Computed values

InSe(110) surface (#58), terminated by Se over Se and In
functional: r2SCAN+rVV10
outward relaxation of surface Se atoms relative to the slab center: -0.59 angstrom